At the HSE06 on r2SCAN geometries level, an In atom (bonded to 5 O and 1 H; to 5 O without the defect; 2.21 Å from the defect) at an O vacancy holding one H (charge +1; as H on metal; the missing O was bonded to 1 In and 2 Zn; nearest metals Zn at 1.7 Å, Zn at 1.9 Å, In at 2.2 Å, Zn at 3.3 Å and Zn at 3.5 Å) in amorphous In-Zn oxide (In:Zn = 1:1) (remark: such values missed their lab check, which had only other elements; a learned potential made the glass) shows a ¹¹⁵In quadrupolar coupling constant C_Q of 336 MHz.
According to transition-state theory with Eckart tunneling on ωB97M-V//ωB97X-D3(BJ), the gas-phase protolysis Nb((CH3)3CN)(N(CH3)2)3 + H2O2 → Nb((CH3)3CN)(N(CH3)2)2(OOH) + HN(CH3)2 (remark: this method missed its lab check on rates; part of the path wasn't followed, so the barrier may be higher; overstated, as the saddle lies below the reactants) has a log₁₀ of the second-order rate constant (cm³ molecule⁻¹ s⁻¹) in the infinite-pressure limit at 100 °C of -10.7, a log₁₀ of the second-order rate constant (cm³ molecule⁻¹ s⁻¹) in the infinite-pressure limit at 200 °C of -11.6, a log₁₀ of the second-order rate constant (cm³ molecule⁻¹ s⁻¹) in the infinite-pressure limit at 300 °C of -12.1 and a log₁₀ of the second-order rate constant (cm³ molecule⁻¹ s⁻¹) in the infinite-pressure limit at 400 °C of -12.5.
According to hybrid DFT (HSE06), Cl on O's site next to interstitial O in monoclinic ZrO2 (space group P21/c) (charge -2, spin 1/2, on the O site with 3 Zr at a mean 2.09 Å, about C1 symmetry, nucleus: Zr with 7 O at 2.05 to 2.21 Å, 3.38 Å from the atom with the most spin) (remark: not checked against measurements) has a CQ(⁹¹Zr) of -28.3 MHz and an EFG asymmetry parameter η of 0.49.
According to DFT (r2SCAN), a Zn atom (bonded to 4 O; 3.86 Å from the defect) at an O vacancy holding one H (charge -1; as H on metal; the missing O was bonded to 4 Zn; nearest metals Zn at 1.9 Å, Zn at 1.9 Å, Zn at 2.0 Å, Zn at 2.5 Å and In at 3.0 Å) in amorphous In-Zn-O with In:Zn = 1:5 (remark: such values missed their lab check; a learned potential made the glass; it may ionize in a larger cell; metals trap two of the electrons, and in HSE06 such forms are almost never as stable as charge +1) has a ⁶⁷Zn C_Q of 34.4 MHz and an EFG asymmetry parameter η of 0.55.
According to binary-encounter-Bethe (BEB) theory on G0W0 levels//ωB97X-D3(BJ), gaseous RuCp (name: (cyclopentadienyl)ruthenium) (remark: not checked against measurements) has an electron-impact TICS at 8 eV of 0.976 Å², an electron-impact TICS at 10 eV of 2.56 Å², an electron-impact TICS at 12 eV of 4.34 Å², an electron-impact TICS at 15 eV of 7.13 Å², an electron-impact TICS at 20 eV of 11.4 Å² and an electron-impact TICS at 30 eV of 17.0 Å².
According to r2SCAN+rVV10 on r2SCAN geometries, a single Ni interstitial in borosilicate glass containing four B per 15 Si atoms (net charge +2, Fermi energy at midgap, cell average over ground-state sites) (remark: not checked against measurements; the glass is a bond-switching model) has an E_sol (ref. bulk Ni) of 4.25 eV and a solution energy with a gas-phase Ni atom as reference of -0.59 eV.
At the RPBE on r2SCAN geometries level, La diffusion by exchange with a vacancy in cubic RuAl (space group Pm3̄m, No. 221) (from substitutional La on the Ru sublattice plus an Ru vacancy, the most stable pair having La on an Al site) (remark: the same calculation in r2SCAN missed its lab check; an upper bound) shows a Q at fixed vacancy concentration of 1.75 eV.
At the r2SCAN molecular dynamics level, the C recoil in hexagonal SiC (space group P6₃mc, No. 186) (single 67.5 eV recoil event, 4H structure, one of the nonequivalent lattice sites, 4-fold coordinated by Si, 192-atom simulation cell, T = 0 K, initial velocity along [0.01 0.04 -0.05 1] at 69° to a nearest-neighbor direction, aimed 0.1 Å wide of the Si atom 3.1 Å ahead) shows a ΔE_pot at 24.01 fs (relative to the pristine crystal) of 37.67 eV, a ΔE_pot at 35.81 fs (relative to the pristine crystal) of 35.95 eV, a ΔE_pot at 53.39 fs (relative to the pristine crystal) of 51.29 eV, a ΔE_pot at 80.73 fs (relative to the pristine crystal) of 47.75 eV, a ΔE_pot at 121 fs (relative to the pristine crystal) of 32.89 eV and a ΔE_pot at 181.81 fs (relative to the pristine crystal) of 29.47 eV.
According to DFT (r2SCAN), (112̄0) cleavage of rhombohedral LiTaO₃ (space group R3c, No. 161) (LiNbO₃ structure type, corrugated cleavage plane, 0.72 Å interlock, both surfaces O-terminated) has a cohesive stress at a rigid separation of 1.4 Å of 19.4 GPa, a cohesive stress at a rigid separation of 1.9 Å of 10.2 GPa, a cohesive stress at a rigid separation of 2.6 Å of 3.55 GPa and a cohesive stress at a rigid separation of 3.6 Å of 0.87 GPa.
According to PBEsol ΔSCF on r2SCAN+rVV10 geometries, a C atom (in C9H24HfN3; bonded to 3 H and N; one of 3 alike) of the adsorbed product of the step Hf(NEtMe)4 → Hf(NEtMe)3* + NEtMe* on bare wurtzite ZnO(101̄0) surface (surface concentration Γ = 0.75 nm⁻²) (remark: not checked against measurements; the product may have lower forms) has a carbon 1s core-electron binding-energy shift relative to C bonded to 3 H and N in gaseous Hf(NEtMe)4, averaged over 4 such atoms of -0.08 eV.
At the hybrid DFT (HSE06) level, a Ta dopant on an Al site (TaAl) in cubic ordered AlSb₀.₇₅As₀.₂₅ (space group P4̄3m, No. 215) (alloy with an ordered atomic arrangement) shows a nearest-neighbour Ta–As distance, charge state +1 of 2.54 angstrom, a Ta displacement from the ideal lattice site, charge state +1 of 0.10 angstrom, a nearest-neighbour Ta–As distance, charge state 0 of 2.57 angstrom and a Ta displacement from the ideal lattice site, charge state 0 of 0.10 angstrom.
At the RPBE on rescaled r2SCAN geometries level, C bound to the Nb vacancy in trigonal Nb₂N (space group P3̄1m, No. 162) (C coordination: 5 Nb + 2 N, incl. E_f(V_Nb) vs. elemental Nb, C source: CH₄, H₂ released) (remark: not checked against measurements; a site further from the vacancy may bind it more) shows a solution energy E_sol excluding zero-point energy of 3.68 eV and a solution energy including r2SCAN zero-point energy of 3.14 eV.
According to DFT (r2SCAN), an O atom (bonded to 2 Ga; to 3 Ga without the defect; 2.41 Å from the defect) at an O vacancy (charge +2; the missing O was bonded to 3 Ga; nearest metals Ga at 1.4 Å, Ga at 2.0 Å, Ga at 2.3 Å, Ga at 2.7 Å and Ga at 3.3 Å) in amorphous-phase Ga₂O₃ (remark: such values missed their lab check; a learned potential made the glass) has a ¹⁷O quadrupolar coupling constant C_Q of -5.26 MHz and an EFG asymmetry parameter η of 0.71.
At the DFT (r2SCAN) level, a regular Si-Ge bond near the interface of SiO2 on Ge(001) (0.2 Å into the amorphous SiO2 from interface 2, total charge 0, reaction: Si-Ge + HF → Si-F + H-Ge) (remark: one path at one site in one model; an end point may not be fully relaxed; the path dips below its start; not checked against measurements) shows an initial-state energy on the reaction path, measured from the bare neutral site and isolated HF of -0.23 eV.
At the r2SCAN+rVV10 level, the band of the O-H stretch of weakly hydrogen-bonded OH bonded to Hf and Si (one mode per cell) at the reacting site after the step O-HfBr3* + NH3 → O-HfBr2(NH2)* + HBr (earlier: HfBr4 binds at O-H and loses Br as HBr) on α-cristobalite SiO₂(101) with a single-silanol density of 4.9 nm⁻² (1.6 nm² surface cell) (remark: not checked against measurements; the product may have lower forms) shows an IR intensity per cell from the dynamic dipole normal to the surface of 14 km/mol.
At the r2SCAN ΔSCF on r2SCAN+rVV10 geometries level, a surface O atom (bonded to H and 2 Al, and to Hf of the adsorbate; donating 2 H bonds to O; 0.1 Å above the adsorbate-free surface's top heavy atom) beside the adsorbed product of the step O-H* + HfI4 → O-HfI3* + HI on hydroxylated α-Al₂O₃(0001) surface with 15.3 bridging OH groups per nm² (surface concentration Γ = 0.73 nm⁻²) (remark: its lab check passed, but had no case like this; the product may have lower forms) shows an O 1s core ionization energy (relative to the vacuum level of the surface with no adsorbate, calibrated using one experimental peak) of 535.98 eV, an O 1s binding energy shift relative to the substrate peak of 1.74 eV, an initial-state contribution to the substrate-referenced oxygen 1s binding-energy shift of 1.49 eV and a final-state (screening) contribution to the O 1s binding energy shift from the substrate line of 0.25 eV.